Calculated properties

We ran r2SCAN on hexagonal Ir₃Ta₅O (#193) and found that its mass density is 18.13 g/cm³, its formation energy with respect to competing phases is 59 meV/atom, its E_coh per atom is 8.04 eV/atom and its density of states at the Fermi level is 0.69 per eV per atom.
We ran r2SCAN on Rb2AuH (Fm-3m) and found that its mass density is 4.86 g/cm³.